DFT results

formula; system; theory; remark; result
N in place of one Pt atom in the top plane of the Pt(111) surface; N relaxes off the site; rev-vdW-DF2; metastable, as a structure with a displaced host atom lies lower; "height h of N above the top atoms of the bare surface 1.11 Å; Δr(N) relative to the lattice site 2.22 Å; distance from the nitrogen atom to its nearest platinum neighbor 1.84 Å; q_Bader(N) -0.47 e; max. host atom displacement 0.19 Å"
N in place of one Co atom in the top plane of the ferromagnetic Co(0001) surface; N relaxes off the site; rev-vdW-DF2; metastable, as the impurity lies lower away from the site; "height h of N above the top atoms of the bare surface 0.10 Å; Δr(N) relative to the lattice site 1.05 Å; distance from the nitrogen atom to its nearest cobalt neighbor 1.79 Å; q_Bader(N) -0.95 e; change in the slab's magnetic moment -2.1 μB; max. host atom displacement 0.41 Å"